Nb8Ni (space group I4/mmm) by PBEsol => lowest ω_opt(Γ) (< 0 if imaginary) 115.8 cm⁻¹
Sc5Rh4Sn (space group P4/mmm) by PET-OMAD-S (machine-learned potential) => lowest ω_opt(Γ) (< 0 if imaginary) 46.33 cm⁻¹
AgCu6 (space group R-3) by EAM (force field) => lowest ω_opt(Γ) (< 0 if imaginary) 113.4 cm⁻¹
Pt3Sn4 (space group C2/m) by PET-OMat-S (machine-learned potential) => lowest ω_opt(Γ) (< 0 if imaginary) 34.97 cm⁻¹